Calculated properties

amorphous InGaZnO4 (cooled at 3 K/ps), O atom (bonded to 3 In and 1 Zn; 3.29 Å from the defect) at interstitial H (charge -1; as H on metal; nearest metals In at 1.8 Å, Ga at 1.9 Å, Ga at 2.5 Å, Ga at 2.8 Å and In at 3.8 Å)
functional: HSE06 on r2SCAN geometries
remark: such values missed their lab check; a learned potential made the glass; usually not the lowest form at this charge; includes a lasting rearrangement of the glass
quadrupole coupling C_Q of ¹⁷O: -3.10 MHz